{"compound": "iron thallium selenide Fe2TlSe2", "space_group": "I4/mmm", "system": "substitutional Cu impurity at the Fe site (Cu_Fe), 1 in 10", "method": "DFT (r2SCAN)", "net spin moment of the cell [μB]": 32, "largest spin moment on one atom [μB]": 3.297}
{"compound": "At2 Cl2 Cs2 Pb1", "space_group": "I4/mmm", "system": "neutral missing Pb atom (v_Pb), 35-atom cell", "method": "r2SCANh", "remark": "doubtful", "net spin moment of the cell [μB]": 2}
{"compound": "ordered Cd0.375Zn0.625S0.5Se0.5", "space_group": "P3m1", "system": "neutral missing Cd atom (v_Cd) (site 2 of 3), 48-atom cell", "method": "N12", "remark": "doubtful: the moment doesn't fit the electron count, so bands are partly filled on this k-mesh", "net spin moment of the cell [μB]": 0.735, "largest spin moment on one atom [μB]": 0.081}
{"compound": "vanadium indium fluoride VInF3", "space_group": "Pm-3m", "system": "substitutional Ti impurity at the vanadium site (Ti_V), 1 in 6", "method": "DFT (PBEsol)", "remark": "doubtful: the moment doesn't fit the electron count, so bands are partly filled on this k-mesh", "net spin moment of the cell [μB]": 1.399, "largest spin moment on one atom [μB]": 2.313}